First-principles data

Formula & Symmetry & Theory & Density of states within about 0.4 eV of the Fermi level [states/eV per atom] \\
\hline
ThLaSe$_4$Cl$_4$ & C2 & optPBE-vdW & 0.152 \\